First-principles data

Bi2GeSe4 in R3m by r²SCAN+rVV10 -> mass density 7.01 g/cc, energy relative to competing phases 47 meV per atom, cohesive energy of the solid 3.19 eV/atom
SrZnSnSe4 in Ama2 by r2SCAN meta-GGA -> mass density 4.87 g/cc, energy relative to competing phases 3 meV per atom, cohesive energy of the solid 3.48 eV/atom; vs experiment: SrZnSnSe4 (orthorhombic): density 5.009 g/cm³ (X-ray density)
AlB in R3m by r2SCAN meta-GGA -> mass density 2.83 g/cc, energy relative to competing phases 97 meV per atom, cohesive energy of the solid 4.84 eV/atom, DOS at EF 0.17 per eV per atom
Hf3SiC2 in P63/mmc by rev-vdW-DF2 -> mass density 11.23 g/cc, energy relative to competing phases 32 meV per atom, DOS at EF 0.28 per eV per atom
Ba3Ge6O9N4 in P3 by r2SCAN meta-GGA -> mass density 5.07 g/cc, energy relative to competing phases 1 meV per atom, cohesive energy of the solid 5.13 eV/atom
CoAgF6 in P-1 by r2SCAN meta-GGA -> mass density 4.79 g/cc, cohesive energy of the solid 3.26 eV/atom
Zn2HgCaS4 in I-42m by r2SCAN meta-GGA -> mass density 4.41 g/cc, energy relative to competing phases 132 meV per atom, cohesive energy of the solid 3.19 eV/atom
La2Ce2O7 in Fd-3m by r²SCAN+rVV10 -> mass density 6.41 g/cc, energy relative to competing phases 28 meV per atom, cohesive energy of the solid 7.10 eV/atom